Calculated properties

crystal	space group	case	method	remark	bandgap at the r2SCAN peak stress [eV]
GaSb	F-43m	in biaxial tension in (100), equal strains in the plane, free along its normal	HSE06 on r2SCAN geometries	on a coarse k-mesh that may miss the band edges	0.00
zinc(II) oxide (ZnO)	P6₃mc	wurtzite phase, (112̄0) biaxial tension, equal in-plane strains, zero stress normal to the plane	r²SCAN	on a coarse k-mesh that may miss the band edges	0.23